Calculations on a neutral missing O atom in Hf3SnO2(AsO4)4 [C2/m] with DFT (r2SCAN) yield a vacancy-induced Δμ_tot of 0.00 μ_B. With DFT (r2SCAN), we obtain for a neutral missing Sn atom in Sm4RhSn4 [C2/m] (remark: 4f moments left out) a vacancy-induced Δμ_tot of 0.00 μ_B. With DFT (r2SCAN), we obtain for a neutral missing O atom in KSr3Ir6O19 [R3] a vacancy-induced Δμ_tot of 1.17 μ_B. With DFT (r2SCAN), we obtain for a neutral missing Nd atom in SrNd3Os4Si12 [Imm2] (remark: 4f moments left out) a vacancy-induced Δμ_tot of 0.00 μ_B. Calculations on a neutral missing Bi atom in Y5AgCdBi [Fmmm] with DFT (r2SCAN) yield a vacancy-induced Δμ_tot of 0.00 μ_B. With DFT (r2SCAN), we obtain for a neutral missing Se atom in Pd8Zn2Se [P4/mmm] a vacancy-induced Δμ_tot of 0.00 μ_B. With DFT (r2SCAN), we obtain for a neutral missing Pt atom in Y2PtGe [Amm2] a vacancy-induced Δμ_tot of 0.00 μ_B. Calculations on a neutral missing Bi atom in PbBi2Te7 [P-3m1] with r2SCAN+rVV10 yield a vacancy-induced Δμ_tot of 0.00 μ_B. Calculations on a neutral O vacancy in TlSr2NbO6 [P21/c] with DFT (r2SCAN) yield a vacancy-induced Δμ_tot of 0.00 μ_B. With r2SCAN+U, we obtain for a neutral missing O atom in cubic perovskite strontium ferrate(IV) [Pm-3m] a vacancy-induced Δμ_tot of 1.95 μ_B. Calculations on a neutral missing Se atom in LiSr3AlSb2Se2 [P2/m] with r2SCANh yield a vacancy-induced Δμ_tot of 0.00 μ_B. Calculations on a neutral missing N atom in wurtzite-derived zinc silicon nitride with DFT (r2SCAN) yield a vacancy-induced Δμ_tot of 1 μ_B. Calculations on a neutral missing Fe atom in Fe2VAl [P-3m1] with DFT (r2SCAN) (remark: unsure) yield a vacancy-induced Δμ_tot of 0.00 μ_B. Calculations on a neutral Ni vacancy in Mo2NiRu [I4/mmm] with DFT (r2SCAN) yield a vacancy-induced Δμ_tot of 0.00 μ_B. Calculations on a neutral missing Zn atom in Zn24S23 [Pm] with DFT (LDA) yield a vacancy-induced Δμ_tot of 0.00 μ_B. Calculations on a neutral In vacancy in NaInGe2 [C2221] with r2SCAN+rVV10 yield a vacancy-induced Δμ_tot of 1.29 μ_B. With DFT (r2SCAN), we obtain for a neutral Cu vacancy in CsRbCuAs [Pmn21] a vacancy-induced Δμ_tot of 0.00 μ_B. With DFT (r2SCAN), we obtain for a neutral Co vacancy in Zr12Co15Al32 [R-3m] a vacancy-induced Δμ_tot of 5.93 μ_B. Calculations on a neutral missing Se atom in Mg11As4Se5 [I-4m2] with DFT (r2SCAN) yield a vacancy-induced Δμ_tot of 0.00 μ_B. With DFT (r2SCAN), we obtain for a neutral missing O atom in TiGeO4 [P2/c] a vacancy-induced Δμ_tot of 0.00 μ_B. Calculations on a neutral missing Cu atom in Sc3Hf2Pt2Cu3Sn5 [C2] with DFT (r2SCAN) yield a vacancy-induced Δμ_tot of 0.00 μ_B. Calculations on a neutral N vacancy in Li17Zr9N17 [R3m] with DFT (r2SCAN) yield a vacancy-induced Δμ_tot of 0.00 μ_B. With DFT (r2SCAN), we obtain for a neutral missing S atom in NaBa2Sr2SiS4 [P-42m] a vacancy-induced Δμ_tot of 0.00 μ_B. Calculations on a neutral missing vanadium atom in Mn4VS5 [I4/m] with r2SCAN+rVV10 yield a vacancy-induced Δμ_tot of 2.2 μ_B. With DFT (r2SCAN), we obtain for a neutral missing O atom in Pb4TiIr3O14 [R-3m] a vacancy-induced Δμ_tot of 0.00 μ_B. With DFT (r2SCAN), we obtain for a neutral N vacancy in Mo6PtZn3N2 [R32] a vacancy-induced Δμ_tot of 0.00 μ_B. With DFT (r2SCAN), we obtain for a neutral O vacancy in LaYGe2O7 [Imma] a vacancy-induced Δμ_tot of 0.00 μ_B. With DFT (r2SCAN), we obtain for a neutral missing N atom in ZnIn6Al2SnN10 [P21] a vacancy-induced Δμ_tot of 0.00 μ_B. Calculations on a neutral missing In atom in Mg9In14GeS32 [Cmm2] with DFT (r2SCAN) yield a vacancy-induced Δμ_tot of 1 μ_B. With DFT (r2SCAN), we obtain for a neutral missing O atom in Sr5La3Ru4Ta4O24 [P1] a vacancy-induced Δμ_tot of -0.14 μ_B. With DFT (r2SCAN), we obtain for a neutral Co vacancy in Mn4Co4Rh4SnSb3 [Cmmm] a vacancy-induced Δμ_tot of -2.88 μ_B. With r2SCAN+rVV10, we obtain for a neutral Sc vacancy in K9Sc6Sb7Se24 [C2/m] a vacancy-induced Δμ_tot of 0.00 μ_B.